KH2PO3S [Cm] was studied in LAK, where its hole mass (harmonic mean over directions) equals 6.237 m_e.

Within PBEsol, RbCdCl2Br [P4/mmm] (under uniaxial strain of +2% in the [001] direction) (remark: doubtful) is found to have a hole mass (harmonic mean over directions) of 0.537 m_e.

Within HSE06, LiFeBr2I2 [C2] (remark: doubtful) is found to have a hole mass (harmonic mean over directions) of 2.438 m_e.

Within PBEsol+D3(BJ), C4H12P10S8 [P-1] is found to have a hole mass (harmonic mean over directions) of 0.568 m_e.

lanthanum chromium oxide [R-3c] (+3% (10-10) biaxial strain, out-of-plane dimension fixed) was studied in PBEsol (remark: doubtful), where its hole mass (harmonic mean over directions) equals 7.280 m_e.

Within LDA, C4H4Br2HgN2 [C2/c] (remark: doubtful) is found to have a hole mass (harmonic mean over directions) of 0.747 m_e.

Within PBEsol, Zn4PbGeO8 [C2/m] (remark: doubtful) is found to have a hole mass (harmonic mean over directions) of 1.640 m_e.

Within PBEsol, HgN2 [C2/m] is found to have a hole mass (harmonic mean over directions) of 0.496 m_e.

Within rMS-RPBEl, NbS2H [R3m] is found to have a hole mass (harmonic mean over directions) of 0.961 m_e.

KTlI2 [R-3m] (under 8 GPa) was studied in vdW-DF-cx, where its hole mass (harmonic mean over directions) equals 0.509 m_e.

Within LDA, Ge2PbCl7F [Cm] is found to have a hole mass (harmonic mean over directions) of 1.775 m_e.

Ge2N2O [Cmc2_1] ([100], [010] shear strain component = +3.38%) was studied in PBEsol, where its hole mass (harmonic mean over directions) equals 1.478 m_e, its energy relative to the unstrained cell equals 2.030 meV/atom and its shear stress equals 1.372 GPa.